Simulation summary

wz-ZnO with Si and compensating vacancies on 2.08% and 2.08% of the cation lattice sites, respectively, no applied stress, one SQS realization with cell contents Zn46SiO48; r²SCAN+rVV10 (remark: not checked against measurements); static dielectric constant perpendicular to c at fixed strain 8.95; static relative permittivity εr along c at constant strain 9.83
monoclinic hafnium dioxide in P2_1/c, O–Si defect pair (O_i–Si_Hf), charge +1, spin 1/2, about C1 symmetry, nucleus: Hf with 8 O at 2.03 to 2.68 Å, 2.68 Å from the atom with the most spin; r²SCAN on HSE06 geometries; atomic spin population (Voronoi partitioning) -0.003 electrons
Rh(111) surface, no adsorbates or surface termination groups, reaction WCl5 → WCl4* + Cl* (dissociative adsorption), cell cross-section 0.99 nm² parallel to the surface; rev-vdW-DF2//r²SCAN+rVV10 (remark: r2SCAN+rVV10 missed its lab check on barriers; its electronic state is in doubt; r2SCAN+rVV10's magnetism here may be an artefact); Ea from the adsorbed state 0.11 eV; transition-state energy relative to the separated reactants -3.82 eV; reverse barrier 0.40 eV
atomic Cl adsorbed on Si-terminated C54-TiSi2(111) precovered with 3.7 N(CH3)2 per nm², 1.36 nm² of surface per periodic cell; rev-vdW-DF2; shortest Cl-Si distance (adsorbate Cl, surface Si) 2.22 Å